{"formula": "amorphous HfO2 with 6.7 OH per nm²", "case": "reaction C6H6N* + H2O → aniline + OH* at a full inhibitor layer of aniline (bound by aniline + OH* → C6H6N* + H2O; 4.2 per nm²), 1.19 nm² cell, gas at 10 Pa", "xc": "transition-state theory on optB88-vdW//r2SCAN+rVV10", "remark": "r2SCAN+rVV10 missed its lab check on layers' densities and losses; a higher saddle may lie on the way; one patch of a glass that a learned potential made; the loss may only thin the layer", "log10 of net reaction events per site per second at 150 °C, disregarding competing reactions": 3.6, "log10 of net reaction events per site per second at 250 °C, disregarding competing reactions": 3.0, "log10 of net reaction events per site per second at 350 °C, disregarding competing reactions": 2.7, "log10 of net reaction events per site per second at 450 °C, disregarding competing reactions": 2.4}
{"formula": "pristine C54-TiSi2(001)", "case": "reaction Si(nPr)(OMe)3 → C6H15O3Si* + H* (by C-H scission; Si(nPr)(OMe)3 = trimethoxy(propyl)silane), in-plane cell area 1.57 nm², pressure of the gas 10 Pa", "xc": "transition-state theory on optB88-vdW//r2SCAN+rVV10", "remark": "r2SCAN+rVV10 missed its lab check on sticking probabilities; a lower, reacted state exists; assumes that the H is carried off; includes a rearrangement of the surface; the slab has a lower form", "log10 of net reaction events per site per second at 150 °C, disregarding competing reactions": 0.8, "log10 of net reaction events per site per second at 250 °C, disregarding competing reactions": 3.1, "log10 of net reaction events per site per second at 350 °C, disregarding competing reactions": 4.1, "log10 of net reaction events per site per second at 450 °C, disregarding competing reactions": 3.8}
{"formula": "amorphous MoO3 with 4.1 OH per nm² (a model of molybdenum's native oxide)", "case": "reaction [C6H5N]H* + Ru(EtCp)2 → [C6H5N]Ru(EtCp)* + EtCpH (Ru(EtCp)2 = bis(ethylcyclopentadienyl)ruthenium) at a full inhibitor layer of aniline (bound by aniline + OH* → C6H6N* + H2O; 2.7 per nm²), less one molecule per cell,, 1.46 nm² cell, gas at 10 Pa", "xc": "transition-state theory on HSE06-D3(BJ)//r2SCAN+rVV10", "remark": "not checked against measurements; one patch of a glass that a learned potential made; other bonds change too; with estimated vibrations", "log10 of net reaction events per site per second at 150 °C, disregarding competing reactions": -20.6, "log10 of net reaction events per site per second at 250 °C, disregarding competing reactions": -16.9, "log10 of net reaction events per site per second at 350 °C, disregarding competing reactions": -14.4}
{"formula": "bare Mo(110)", "case": "reaction C8H20NSi* → CH2* + C7H18NSi* at a full inhibitor layer of butyl(dimethylamino)dimethylsilane (bound by SiMe2(nBu)(NMe2) → SiC8H20N* + ½ H2; 2.0 per nm²), 1.54 nm² cell", "xc": "transition-state theory on optB88-vdW//r2SCAN+rVV10", "remark": "r2SCAN+rVV10 missed its lab check on layers' densities and losses; an unconfirmed saddle; faster ways of decomposing weren't searched; the product can fall back, so it assumes a further step that takes 1 s; the products may lie far above their lowest places; with estimated vibrations", "log10 of net reaction events per site per second at 150 °C, disregarding competing reactions": 1.4, "log10 of net reaction events per site per second at 250 °C, disregarding competing reactions": 1.2, "log10 of net reaction events per site per second at 350 °C, disregarding competing reactions": 1.0, "log10 of net reaction events per site per second at 450 °C, disregarding competing reactions": 0.8}
{"formula": "H-terminated Ge(100)-(2×1), one H per surface dimer atom", "case": "reaction HfCl4 → HfCl3* + Cl*, in-plane cell area 1.28 nm², pressure of the gas 10 Pa", "xc": "transition-state theory on optB88-vdW//r2SCAN+rVV10", "remark": "r2SCAN+rVV10 missed its lab check on sticking probabilities; the product can fall back, so it assumes a further step that takes 1 s; with estimated vibrations", "log10 of net reaction events per site per second at 150 °C, disregarding competing reactions": -19.4, "log10 of net reaction events per site per second at 250 °C, disregarding competing reactions": -18.3, "log10 of net reaction events per site per second at 350 °C, disregarding competing reactions": -17.5, "log10 of net reaction events per site per second at 450 °C, disregarding competing reactions": -16.9}
{"formula": "disordered RuO2 adlayer on Ru(0001) with surface OH coverage of 3.8 per nm² (model of native RuOx on Ru)", "case": "reaction RuCp2 → C10H9Ru* + H* (by C-H scission; RuCp2 = bis(cyclopentadienyl)ruthenium), in-plane cell area 1.57 nm², pressure of the gas 10 Pa", "xc": "transition-state theory on optB88-vdW//r2SCAN+rVV10", "remark": "r2SCAN+rVV10 missed its lab check on sticking probabilities; a higher saddle may lie on the way; a lower path may exist; its electronic state is in doubt; one patch of a glass that a learned potential made; the product can fall back, so it assumes a further step that takes 1 s; with estimated vibrations", "log10 of net reaction events per site per second at 150 °C, disregarding competing reactions": -10.7, "log10 of net reaction events per site per second at 250 °C, disregarding competing reactions": -10.6, "log10 of net reaction events per site per second at 350 °C, disregarding competing reactions": -11.2, "log10 of net reaction events per site per second at 450 °C, disregarding competing reactions": -11.5}
{"formula": "bare W(110)", "case": "reaction Hf(NMe2)4 → C8H23HfN4* + H* (by C-H scission; Hf(NMe2)4 = tetrakis(dimethylamido)hafnium) at a full inhibitor layer of (dimethylamino)dimethyl(3,3,3-trifluoropropyl)silane (bound by SiMe2(C2H4CF3)(NMe2) → SiC6H13NF3* + CH3*; 1.3 per nm²), 1.48 nm² cell, gas at 10 Pa", "xc": "transition-state theory on optB88-vdW//r2SCAN+rVV10", "remark": "not checked against measurements; an unconfirmed saddle; assumes that the H is carried off; the inhibitors move aside, over an unknown barrier; with estimated vibrations", "log10 of net reaction events per site per second at 150 °C, disregarding competing reactions": 2.5, "log10 of net reaction events per site per second at 250 °C, disregarding competing reactions": 1.0, "log10 of net reaction events per site per second at 350 °C, disregarding competing reactions": -0.2}
{"formula": "methylated a-SiO2 representing SiOCH, with surface densities of 2.8 nm⁻² for Si-CH3 and 1.4 nm⁻² for OH", "case": "reaction C4H11O3Si* + H2 → Si(nBu)(OH)3 + H* at a full inhibitor layer of butyltrihydroxysilane (bound by Si(nBu)(OH)3 → SiC4H11O3* + H*; 2.8 per nm²), in-plane cell area 1.45 nm², pressure of the gas 10 Pa", "xc": "transition-state theory on optB88-vdW//r2SCAN+rVV10", "remark": "r2SCAN+rVV10 missed its lab check on layers' densities and losses; one patch of a glass that a learned potential made; the slab may have a lower form", "log10 of net reaction events per site per second at 150 °C, disregarding competing reactions": -28.0, "log10 of net reaction events per site per second at 250 °C, disregarding competing reactions": -22.2, "log10 of net reaction events per site per second at 350 °C, disregarding competing reactions": -18.2, "log10 of net reaction events per site per second at 450 °C, disregarding competing reactions": -15.3}